Within r2SCAN-L, Ta3V2Ni (Cmmm) (remark: doubtful: it includes the strain energy of another functional's geometry) is found to have an energy of mixing from V5Ni and Ta5Ni in the Cmmm structure of -21.45 meV/atom.